Computed values

Calculations on CdZnGe2Sb4 [I-4] with SevenNet-l3i5 (machine-learned potential) yield an elastic constant C44 of 12.15 GPa, a Poisson's ratio (Hill average) of 0.364, a longitudinal speed of sound in a polycrystal of 3.068 km/s, a transverse speed of sound in a polycrystal of 1.417 km/s and an elastic Debye temperature of 150.8 K.
Calculations on Mg2ZrN2 [P-3m1] with PET-OMAD-S (machine-learned potential) yield an elastic constant C44 of 8.71 GPa and a Poisson's ratio (Hill average) of 0.325.
Calculations on Rb2K2OBr2 [I4/mmm] with MACE-MPA-0 (machine-learned potential) yield an elastic constant C44 of 5.15 GPa, a Poisson's ratio (Hill average) of 0.279, a longitudinal speed of sound in a polycrystal of 2.903 km/s, a transverse speed of sound in a polycrystal of 1.607 km/s and an elastic Debye temperature of 163.8 K.
With PET-MAD-S 1.6 (machine-learned potential), we obtain for BaSrSbF [P4/nmm] an elastic constant C44 of 9.24 GPa, a Poisson's ratio (Hill average) of 0.330, a longitudinal speed of sound in a polycrystal of 3.226 km/s, a transverse speed of sound in a polycrystal of 1.625 km/s and an elastic Debye temperature of 170.9 K.
Calculations on YZrSb [P4/nmm] with SevenNet-0 (machine-learned potential) yield an elastic constant C44 of 30.04 GPa and a Poisson's ratio (Hill average) of 0.361.
With MACE-MPA-0 (machine-learned potential), we obtain for PtAgCu6 [P4/mmm] an elastic constant C44 of 77.62 GPa, a Poisson's ratio (Hill average) of 0.334, a longitudinal speed of sound in a polycrystal of 4.338 km/s, a transverse speed of sound in a polycrystal of 2.166 km/s and an elastic Debye temperature of 305.4 K.
With MACE-MPA-0 (machine-learned potential), we obtain for TiTaZn4 [P4/mmm] an elastic constant C44 of 98.38 GPa, a Poisson's ratio (Hill average) of 0.289, a longitudinal speed of sound in a polycrystal of 4.796 km/s, a transverse speed of sound in a polycrystal of 2.613 km/s and an elastic Debye temperature of 352.0 K.
With PET-OMat-S (machine-learned potential), we obtain for TaV4Mo3 [P4/mmm] an elastic constant C44 of 17.10 GPa, a Poisson's ratio (Hill average) of 0.428, a longitudinal speed of sound in a polycrystal of 5.130 km/s, a transverse speed of sound in a polycrystal of 1.822 km/s and an elastic Debye temperature of 251.0 K.
With PET-OMat-S (machine-learned potential), we obtain for Ta3TiN2 [P3m1] an elastic constant C44 of 88.52 GPa, a Poisson's ratio (Hill average) of 0.332, a longitudinal speed of sound in a polycrystal of 5.256 km/s, a transverse speed of sound in a polycrystal of 2.636 km/s and an elastic Debye temperature of 372.2 K.
With PET-MAD-S 1.6 (machine-learned potential), we obtain for HfZrGe2 [R-3m] an elastic constant C44 of 94.98 GPa, a Poisson's ratio (Hill average) of 0.308, a longitudinal speed of sound in a polycrystal of 4.629 km/s, a transverse speed of sound in a polycrystal of 2.439 km/s and an elastic Debye temperature of 299.1 K.
Calculations on Ra2SrHf2O7 [I4/mmm] with PET-MAD-S 1.6 (machine-learned potential) yield an elastic constant C44 of 46.60 GPa, a Poisson's ratio (Hill average) of 0.269, a longitudinal speed of sound in a polycrystal of 4.899 km/s, a transverse speed of sound in a polycrystal of 2.754 km/s and an elastic Debye temperature of 361.1 K.
Calculations on CuZn2AlS4 [I-4] with PET-OMAD-S (machine-learned potential) yield an elastic constant C44 of 47.00 GPa, a Poisson's ratio (Hill average) of 0.319, a longitudinal speed of sound in a polycrystal of 5.680 km/s, a transverse speed of sound in a polycrystal of 2.928 km/s and an elastic Debye temperature of 368.3 K.
With PET-OMat-S (machine-learned potential), we obtain for Zr2VMo3N6 [P312] an elastic constant C44 of 215.6 GPa, a Poisson's ratio (Hill average) of 0.240, a longitudinal speed of sound in a polycrystal of 8.188 km/s, a transverse speed of sound in a polycrystal of 4.790 km/s and an elastic Debye temperature of 719.6 K.
Calculations on Ca2PdAu [Fm-3m] with r2SCAN yield an elastic constant C44 of 26.27 GPa, a Poisson's ratio (Hill average) of 0.313, a longitudinal speed of sound in a polycrystal of 3.594 km/s, a transverse speed of sound in a polycrystal of 1.876 km/s and an elastic Debye temperature of 220.8 K.
Calculations on AuPd2In [P4/mmm] with PET-OMAD-S (machine-learned potential) yield an elastic constant C44 of 74.85 GPa, a Poisson's ratio (Hill average) of 0.352, a longitudinal speed of sound in a polycrystal of 4.071 km/s, a transverse speed of sound in a polycrystal of 1.946 km/s and an elastic Debye temperature of 257.5 K.
With PET-OMAD-S (machine-learned potential), we obtain for Cd5Ag [P-6m2] an elastic constant C44 of 14.22 GPa, a Poisson's ratio (Hill average) of 0.408, a longitudinal speed of sound in a polycrystal of 2.958 km/s, a transverse speed of sound in a polycrystal of 1.167 km/s and an elastic Debye temperature of 145.8 K.